Computed values

VTa2WC3 [R3m, No. 160] was studied in SevenNet-0 (machine-learned potential), where its lowest optical phonon at the zone centre (negative if imaginary) equals 69.71 cm⁻¹.
Within r2SCAN, Na2AlGaSe4 [I-42m] (remark: doubtful) is found to have a hole mass (harmonic mean over directions) of 0.655 m_e.
Within LDA, AlRu2Mn [R-3m, No. 166] is found to have a density of states within about 0.4 eV of the Fermi level of 0.500 states/eV per atom and a largest spin moment on one atom of 2.382 μB.
Within PBEsol, CeAg2Cd [Fm-3m] is found to have a density of states within about 0.2 eV of the Fermi level of 2.375 states/eV per atom, a mean Fermi velocity of 1.549 10⁵ m/s, a spin polarisation near the Fermi level of 54.13 % and a largest spin moment on one atom of 0.614 μB.